We ran r2SCAN+rVV10 on tetragonal Rb2KTaSe4 in I-42m, tetragonal and found that its density of states effective mass for electrons is 1.1 m₀, its electron effective density of states (Nc) at 300 K is 3.1e+19 cm⁻³, its energy offset of the second conduction band from the first is 0.01 eV, its hole effective mass m_p* is 1.3 m₀, its valence band DOS mass is 2.2 m₀ and its valence band effective density of states N_v at 300 K is 8e+19 cm⁻³.
When orthorhombic HfTa5Mn6 in Cmmm, orthorhombic is calculated with DFT-r2SCAN, the imaginary part of the interband dielectric function at 3 eV is 30 and the imaginary part of the interband dielectric function at 5 eV is 14.
When Cs2Na2CeO4 in C2/m is calculated with DFT-r2SCAN, the electron effective mass along b is 24 m₀.
When Li3AmP2 in P-3m1 is calculated with DFT-r2SCAN, the cell volume per atom is 16.7 A^3/atom.